First-principles data

At the r²SCAN level, an aluminum vacancy in zirconium trialuminide (space group #221) (remark: not checked against measurements) shows a migration volume of 2.8 Å^3, a harmonic transition state theory (hTST) attempt frequency of 4.2 THz and a magnitude of the imaginary frequency at the saddle point of 4.2 THz.

According to r²SCAN, an aluminum vacancy in TiAl2 (space group #65) (with the a axis shorter than b) (remark: not checked against measurements) has an activation volume of migration along the c axis of 2.2 Å^3, an attempt frequency ν* along the c axis (Vineyard) of 6.9 THz and an absolute value of the imaginary vibrational frequency at the transition state for the jump along the c axis of 4.7 THz.

According to r²SCAN, a silicon vacancy in dipalladium silicide (space group #189) (remark: not checked against measurements; the crystal distorts easily, so it may depend on the cell) has an activation volume of migration along the c axis of -1.0 Å^3 and an absolute value of the imaginary vibrational frequency at the transition state for the jump along the c axis of 0.6 THz.

At the r²SCAN level, a silicon vacancy in titanium disilicide (space group #63) (remark: not checked against measurements) shows a migration volume for diffusion along [100] of -1.4 Å^3, a ν0 (Vineyard), a-axis hop of 52 THz and a modulus of the transition state's imaginary vibrational frequency for the jump along the a axis of 3.7 THz.